Simulation summary

Au<sub>6</sub>Zn<sub>8</sub>Sn (space group R-3), Ga<sub>Zn</sub> center (6-fold site), substituted fraction x = 1/16 | vdW-DF (remark: doubtful: it includes the strain energy of another functional's geometry) | substitution energy: 0.07 eV
KSrRhH<sub>6</sub> (space group F-43m), Pt<sub>Rh</sub> center, substituted fraction x = 1/8 | WC (remark: doubtful: it includes the strain energy of another functional's geometry) | substitution energy: 0.55 eV
TaMn<sub>2</sub>Ga (space group P4/mmm), Zn<sub>Ga</sub> center, substituted fraction x = 1/8 | r²SCAN | substitution energy: 0.48 eV
CrMn<sub>2</sub>Ni (space group P4/mmm), substitutional vanadium impurity at the Cr site, substituted fraction x = 1/8 | GGA-PBEsol (remark: doubtful) | substitution energy: -0.52 eV
NbW<sub>7</sub> (space group P4/mmm), Ti<sub>W</sub> center (site 4 of 4), substituted fraction x = 1/28 | GGA-PBEsol | substitution energy: -0.46 eV
WAl<sub>5</sub> (space group P6<sub>3</sub>22), Ta<sub>W</sub> center, substituted fraction x = 1/6 | r²SCAN | substitution energy: -0.26 eV
Fe5Si3 (space group P63/mcm), V substituting for Fe (8-fold site), 1 in 20 | PET-OMat-S (machine-learned potential) | substitution energy: 0.51 eV
Pt<sub>3</sub>CuAl<sub>8</sub> (space group C2/m), Au<sub>Pt</sub> center (site 2 of 2), substituted fraction x = 1/9 | vdW-DF (remark: doubtful: it includes the strain energy of another functional's geometry) | substitution energy: 1.45 eV
Au<sub>4</sub>InSn<sub>5</sub> (space group C2/m), Li<sub>Au</sub> center (next to 2 In and 4 Sn), substituted fraction x = 1/20 | GGA-PBEsol | substitution energy: -0.02 eV
BeCdZn<sub>2</sub>S<sub>4</sub> (space group R3m), Sb<sub>S</sub> center (next to 1 Be and 3 Zn), substituted fraction x = 1/16 | r²SCAN | substitution energy: 3.76 eV
PbSnS<sub>2</sub> (space group P-1), Ga<sub>Sn</sub> center, substituted fraction x = 1/8 | HSE (remark: doubtful: it includes the strain energy of another functional's geometry) | substitution energy: 0.47 eV
CdZn<sub>6</sub>S<sub>7</sub> (space group R3m), P<sub>S</sub> center (site 4 of 7), substituted fraction x = 1/21 | r²SCAN | substitution energy: 2.67 eV
ferroelectric lithium niobate (space group R3c), Ag<sub>Li</sub> center, substituted fraction x = 1/8 | r2SCAN+rVV10 | substitution energy: 4.17 eV
Ta2WVS8 (space group P-6m2), Nb substituting for Ta, 1 in 6 | r²SCAN (remark: doubtful: it includes the strain energy of another functional's geometry) | substitution energy: -0.03 eV
La<sub>4</sub>N<sub>2</sub>Se<sub>3</sub> (space group C2/c), Cl<sub>Se</sub> center (14-fold site), substituted fraction x = 1/12 | PET-OMat-S+D3(BJ) (machine-learned potential) | substitution energy: -0.85 eV
IrCoF6 (space group R-3, #148), point defect Sb_Co, on 1 of 4 sublattice sites | BEEF-vdW (remark: doubtful: it includes the strain energy of another functional's geometry) | substitution energy: -1.19 eV
ScPdP (space group P31m), Ag substituting for Pd, 1 in 9 | PET-OMat-S (machine-learned potential) | substitution energy: 1.39 eV
TaCo<sub>3</sub> (space group P6<sub>3</sub>/mmc), Rh<sub>Co</sub> center, substituted fraction x = 1/18 | GGA-PBEsol | substitution energy: -0.22 eV
Pt<sub>5</sub>S<sub>2</sub>Se<sub>3</sub>Te<sub>5</sub> (space group P3m1), P<sub>Te</sub> center (site 4 of 5), substituted fraction x = 1/15 | r2SCAN+D3(BJ) | substitution energy: 0.30 eV
Sc<sub>5</sub>HfN<sub>6</sub> (space group C2/m), Mo<sub>Sc</sub> center (site 1 of 3), substituted fraction x = 1/15 | PET-OMat-S (machine-learned potential) | substitution energy: 3.16 eV
BaSc2Te4 (space group Cmcm), Pb substituting for Sc, 1 in 8 | r²SCAN | substitution energy: 3.21 eV
NbIr (space group Pmma), Hf<sub>Nb</sub> center (site 1 of 2), substituted fraction x = 1/12 | r²SCAN | substitution energy: -0.40 eV
chalcopyrite silver aluminium selenide, Sb<sub>Se</sub> center, substituted fraction x = 1/16 | r2SCAN+D4 | substitution energy: 2.34 eV
α-Ti<sub>3</sub>C<sub>2</sub>Si, Pt<sub>Ti</sub> center (3-fold site), substituted fraction x = 1/24 | PET-OMat-S (machine-learned potential) | substitution energy: 2.67 eV